Calculated properties

Compound; Symmetry; Case; Method; Remark; Result
In8IrLa2; P4/mmm, no. 123; r2SCAN-optimized geometry; LAK + Boltzmann transport with a constant relaxation time; "the same calculation in r2SCAN missed its lab check on Hall coefficients for a constant mean free path; so anisotropic that a polycrystal's value can lie far from the mean"; "ordinary low-field Hall coefficient RH for B ∥ a at 295 K (negative for electrons) -3.31 ×10⁻¹⁰ m³/C; normal Hall coefficient at 295 K in a weak magnetic field parallel to c (negative for n-type conduction) -4.87 ×10⁻¹⁰ m³/C; orientationally averaged weak-field ordinary Hall coefficient at 295 K -3.83 ×10⁻¹⁰ m³/C"
A15 IrNb3; -; r2SCAN-optimized geometry; r²SCAN with spin–orbit coupling + Boltzmann transport with a constant mean free path; "the same calculation in r2SCAN missed its lab check; the mean Hall coefficient's sign depends on the scattering that is assumed"; ordinary low-field Hall coefficient RH at 295 K (negative for electrons) -0.829 ×10⁻¹⁰ m³/C
CaPd5; P6/mmm, no. 191; r2SCAN-optimized geometry; r²SCAN with spin–orbit coupling + Boltzmann transport with a constant relaxation time; "the same calculation in r2SCAN missed its lab check on Hall coefficients for a constant mean free path; the mean Hall coefficient's sign depends on the scattering that is assumed"; "ordinary low-field Hall coefficient RH for B ∥ a at 295 K (negative for electrons) -1.19 ×10⁻¹⁰ m³/C; normal Hall coefficient at 295 K in a weak magnetic field parallel to c (negative for n-type conduction) 0.151 ×10⁻¹⁰ m³/C; orientationally averaged weak-field ordinary Hall coefficient at 295 K -0.745 ×10⁻¹⁰ m³/C"
AuCu3-type Pd3Sc; -; r2SCAN-optimized geometry; HSE06 + Boltzmann transport with a constant relaxation time; the same calculation in r2SCAN missed its lab check on Hall coefficients for a constant mean free path; ordinary low-field Hall coefficient RH at 295 K (negative for electrons) 0.842 ×10⁻¹⁰ m³/C
Ni8Bi8SI; P4; r2SCAN structure; r²SCAN + Boltzmann transport with a constant relaxation time; "this method missed its lab check on Hall coefficients for a constant mean free path; a component's sign depends on the scattering that is assumed; so anisotropic that a polycrystal's value can lie far from the mean"; "ordinary low-field Hall coefficient RH for B ∥ a at 295 K (negative for electrons) -1.73 ×10⁻¹⁰ m³/C; normal Hall coefficient at 295 K in a weak magnetic field parallel to c (negative for n-type conduction) -20.8 ×10⁻¹⁰ m³/C; orientationally averaged weak-field ordinary Hall coefficient at 295 K -8.08 ×10⁻¹⁰ m³/C"
B2Hf3Ir5; P4/mbm, no. 127; r2SCAN-optimized geometry; PBEsol + Boltzmann transport with a constant relaxation time; "the same calculation in r2SCAN missed its lab check on Hall coefficients for a constant mean free path; a component's sign depends on the scattering that is assumed; so anisotropic that a polycrystal's value can lie far from the mean; numerically unsure, as it hardly conducts in one direction"; "ordinary low-field Hall coefficient RH for B ∥ a at 295 K (negative for electrons) 0.129 ×10⁻¹⁰ m³/C; normal Hall coefficient at 295 K in a weak magnetic field parallel to c (negative for n-type conduction) -52.0 ×10⁻¹⁰ m³/C; orientationally averaged weak-field ordinary Hall coefficient at 295 K -17.2 ×10⁻¹⁰ m³/C"
NiPdTe; Pnma, no. 62; r²SCAN geometry, b < c < a setting; PBEsol + Boltzmann transport with a constant mean free path; the same calculation in r2SCAN missed its lab check; "ordinary low-field Hall coefficient RH for B ∥ a at 295 K (negative for electrons) -2.26 ×10⁻¹⁰ m³/C; ordinary low-field Hall coefficient RH for B ∥ b at 295 K (negative for electrons) -3.05 ×10⁻¹⁰ m³/C; normal Hall coefficient at 295 K in a weak magnetic field parallel to c (negative for n-type conduction) 0.772 ×10⁻¹⁰ m³/C; orientationally averaged weak-field ordinary Hall coefficient at 295 K -1.51 ×10⁻¹⁰ m³/C"
Ga2Ta3; P4/mbm, no. 127; r2SCAN-optimized geometry; HSE06 + Boltzmann transport with a constant relaxation time; "the same calculation in r2SCAN missed its lab check on Hall coefficients for a constant mean free path; so anisotropic that a polycrystal's value can lie far from the mean"; "ordinary low-field Hall coefficient RH for B ∥ a at 295 K (negative for electrons) 3.49 ×10⁻¹⁰ m³/C; normal Hall coefficient at 295 K in a weak magnetic field parallel to c (negative for n-type conduction) 1.01 ×10⁻¹⁰ m³/C; orientationally averaged weak-field ordinary Hall coefficient at 295 K 2.66 ×10⁻¹⁰ m³/C"
Rh5Si3; Pbam, no. 55; r2SCAN-optimized geometry with lattice parameters c < a < b; r²SCAN with spin–orbit coupling + Boltzmann transport with a constant mean free path; the same calculation in r2SCAN missed its lab check; "ordinary low-field Hall coefficient RH for B ∥ a at 295 K (negative for electrons) 4.77 ×10⁻¹⁰ m³/C; ordinary low-field Hall coefficient RH for B ∥ b at 295 K (negative for electrons) 2.70 ×10⁻¹⁰ m³/C; normal Hall coefficient at 295 K in a weak magnetic field parallel to c (negative for n-type conduction) -0.423 ×10⁻¹⁰ m³/C; orientationally averaged weak-field ordinary Hall coefficient at 295 K 2.35 ×10⁻¹⁰ m³/C"
Cu2LaSn2; P4/nmm, no. 129; r2SCAN-optimized geometry; PBEsol + Boltzmann transport with a constant mean free path; the same calculation in r2SCAN missed its lab check; "ordinary low-field Hall coefficient RH for B ∥ a at 295 K (negative for electrons) 2.58 ×10⁻¹⁰ m³/C; normal Hall coefficient at 295 K in a weak magnetic field parallel to c (negative for n-type conduction) 4.36 ×10⁻¹⁰ m³/C; orientationally averaged weak-field ordinary Hall coefficient at 295 K 3.17 ×10⁻¹⁰ m³/C"
Bi2Ir2O7; Fd-3m; r2SCAN structure; r²SCAN + Boltzmann transport with a constant relaxation time; this method missed its lab check on Hall coefficients for a constant mean free path; ordinary low-field Hall coefficient RH at 295 K (negative for electrons) 3.20 ×10⁻¹⁰ m³/C
B2CLu; Pbam, no. 55; r2SCAN-optimized geometry with lattice parameters c < a < b; HSE06 + Boltzmann transport with a constant mean free path; "the same calculation in r2SCAN missed its lab check; so anisotropic that a polycrystal's value can lie far from the mean"; "ordinary low-field Hall coefficient RH for B ∥ a at 295 K (negative for electrons) -1.66 ×10⁻¹⁰ m³/C; ordinary low-field Hall coefficient RH for B ∥ b at 295 K (negative for electrons) -0.596 ×10⁻¹⁰ m³/C; normal Hall coefficient at 295 K in a weak magnetic field parallel to c (negative for n-type conduction) 0.124 ×10⁻¹⁰ m³/C; orientationally averaged weak-field ordinary Hall coefficient at 295 K -0.709 ×10⁻¹⁰ m³/C"
YPt2Si; Pnma; r2SCAN structure, axes c < b < a; r²SCAN with spin–orbit coupling + Boltzmann transport with a constant mean free path; the same calculation in r2SCAN missed its lab check; "ordinary low-field Hall coefficient RH for B ∥ a at 295 K (negative for electrons) -2.17 ×10⁻¹⁰ m³/C; ordinary low-field Hall coefficient RH for B ∥ b at 295 K (negative for electrons) -8.48 ×10⁻¹⁰ m³/C; normal Hall coefficient at 295 K in a weak magnetic field parallel to c (negative for n-type conduction) -5.10 ×10⁻¹⁰ m³/C; orientationally averaged weak-field ordinary Hall coefficient at 295 K -5.25 ×10⁻¹⁰ m³/C"
Ca2InPt2; C2/c, no. 15; r²SCAN geometry, b < c < a setting; LAK + Boltzmann transport with a constant mean free path; "the same calculation in r2SCAN missed its lab check; the mean Hall coefficient's sign depends on the scattering that is assumed"; orientationally averaged weak-field ordinary Hall coefficient at 295 K 3.31 ×10⁻¹⁰ m³/C
Nb5Sb4; I4/m, no. 87; r2SCAN-optimized geometry; r²SCAN with spin–orbit coupling + Boltzmann transport with a constant mean free path; the same calculation in r2SCAN missed its lab check; "ordinary low-field Hall coefficient RH for B ∥ a at 295 K (negative for electrons) -2.75 ×10⁻¹⁰ m³/C; normal Hall coefficient at 295 K in a weak magnetic field parallel to c (negative for n-type conduction) -12.5 ×10⁻¹⁰ m³/C; orientationally averaged weak-field ordinary Hall coefficient at 295 K -6.01 ×10⁻¹⁰ m³/C"
Pd4S; P-42_1c, no. 114; r2SCAN-optimized geometry; r²SCAN with spin–orbit coupling + Boltzmann transport with a constant relaxation time; "the same calculation in r2SCAN missed its lab check on Hall coefficients for a constant mean free path; the mean Hall coefficient's sign depends on the scattering that is assumed"; "ordinary low-field Hall coefficient RH for B ∥ a at 295 K (negative for electrons) 2.30 ×10⁻¹⁰ m³/C; normal Hall coefficient at 295 K in a weak magnetic field parallel to c (negative for n-type conduction) -5.94 ×10⁻¹⁰ m³/C; orientationally averaged weak-field ordinary Hall coefficient at 295 K -0.443 ×10⁻¹⁰ m³/C"
Ga2PdY; Cmcm, no. 63; DFT-r2SCAN optimised structure, a0 < c0 < b0; r²SCAN + Boltzmann transport with a constant mean free path; this method missed its lab check; "ordinary low-field Hall coefficient RH for B ∥ a at 295 K (negative for electrons) 3.18 ×10⁻¹⁰ m³/C; ordinary low-field Hall coefficient RH for B ∥ b at 295 K (negative for electrons) 5.79 ×10⁻¹⁰ m³/C; normal Hall coefficient at 295 K in a weak magnetic field parallel to c (negative for n-type conduction) 3.56 ×10⁻¹⁰ m³/C; orientationally averaged weak-field ordinary Hall coefficient at 295 K 4.18 ×10⁻¹⁰ m³/C"
GaHfNi; P-62m, no. 189; r2SCAN-optimized geometry; r²SCAN with spin–orbit coupling + Boltzmann transport with a constant relaxation time; "the same calculation in r2SCAN missed its lab check on Hall coefficients for a constant mean free path; may not be converged; so anisotropic that a polycrystal's value can lie far from the mean; numerically unsure, as it hardly conducts in one direction"; "ordinary low-field Hall coefficient RH for B ∥ a at 295 K (negative for electrons) 0.458 ×10⁻¹⁰ m³/C; normal Hall coefficient at 295 K in a weak magnetic field parallel to c (negative for n-type conduction) 28.3 ×10⁻¹⁰ m³/C; orientationally averaged weak-field ordinary Hall coefficient at 295 K 9.75 ×10⁻¹⁰ m³/C"
polarite (BiPbPd2); -; r²SCAN meta-GGA geometry, axes labelled c, a, b from longest to shortest; LAK + Boltzmann transport with a constant relaxation time; "the same calculation in r2SCAN missed its lab check on Hall coefficients for a constant mean free path; a component's sign depends on the scattering that is assumed"; "ordinary low-field Hall coefficient RH for B ∥ a at 295 K (negative for electrons) -6.07 ×10⁻¹⁰ m³/C; ordinary low-field Hall coefficient RH for B ∥ b at 295 K (negative for electrons) 1.86 ×10⁻¹⁰ m³/C; normal Hall coefficient at 295 K in a weak magnetic field parallel to c (negative for n-type conduction) -0.537 ×10⁻¹⁰ m³/C; orientationally averaged weak-field ordinary Hall coefficient at 295 K -1.58 ×10⁻¹⁰ m³/C"
MAX-phase CGeV2; -; r2SCAN-optimized geometry; HSE06 + Boltzmann transport with a constant relaxation time; "the same calculation in r2SCAN missed its lab check on Hall coefficients for a constant mean free path; the mean Hall coefficient's sign depends on the scattering that is assumed"; "ordinary low-field Hall coefficient RH for B ∥ a at 295 K (negative for electrons) 0.110 ×10⁻¹⁰ m³/C; normal Hall coefficient at 295 K in a weak magnetic field parallel to c (negative for n-type conduction) -0.629 ×10⁻¹⁰ m³/C; orientationally averaged weak-field ordinary Hall coefficient at 295 K -0.136 ×10⁻¹⁰ m³/C"
ThCr2Si2-type As2BaNi2; -; r2SCAN-optimized geometry; r²SCAN + Boltzmann transport with a constant relaxation time; "this method missed its lab check on Hall coefficients for a constant mean free path; a component's sign depends on the scattering that is assumed; so anisotropic that a polycrystal's value can lie far from the mean"; "ordinary low-field Hall coefficient RH for B ∥ a at 295 K (negative for electrons) -0.542 ×10⁻¹⁰ m³/C; normal Hall coefficient at 295 K in a weak magnetic field parallel to c (negative for n-type conduction) -0.385 ×10⁻¹⁰ m³/C; orientationally averaged weak-field ordinary Hall coefficient at 295 K -0.490 ×10⁻¹⁰ m³/C"
ReSiZr; P-62m, no. 189; r2SCAN-optimized geometry; LAK + Boltzmann transport with a constant relaxation time; "the same calculation in r2SCAN missed its lab check on Hall coefficients for a constant mean free path; so anisotropic that a polycrystal's value can lie far from the mean"; "ordinary low-field Hall coefficient RH for B ∥ a at 295 K (negative for electrons) 7.70 ×10⁻¹⁰ m³/C; normal Hall coefficient at 295 K in a weak magnetic field parallel to c (negative for n-type conduction) 29.4 ×10⁻¹⁰ m³/C; orientationally averaged weak-field ordinary Hall coefficient at 295 K 14.9 ×10⁻¹⁰ m³/C"
tetragonal Ni12P5; -; r2SCAN-optimized geometry; r²SCAN + Boltzmann transport with a constant relaxation time; this method missed its lab check on Hall coefficients for a constant mean free path; "ordinary low-field Hall coefficient RH for B ∥ a at 295 K (negative for electrons) 4.42 ×10⁻¹⁰ m³/C; normal Hall coefficient at 295 K in a weak magnetic field parallel to c (negative for n-type conduction) -0.042 ×10⁻¹⁰ m³/C; orientationally averaged weak-field ordinary Hall coefficient at 295 K 2.94 ×10⁻¹⁰ m³/C"
AuPb3; I-42m; r2SCAN structure; r²SCAN with spin–orbit coupling + Boltzmann transport with a constant relaxation time; "the same calculation in r2SCAN missed its lab check on Hall coefficients for a constant mean free path; a component's sign depends on the scattering that is assumed"; "ordinary low-field Hall coefficient RH for B ∥ a at 295 K (negative for electrons) -2.01 ×10⁻¹⁰ m³/C; normal Hall coefficient at 295 K in a weak magnetic field parallel to c (negative for n-type conduction) -2.75 ×10⁻¹⁰ m³/C; orientationally averaged weak-field ordinary Hall coefficient at 295 K -2.26 ×10⁻¹⁰ m³/C"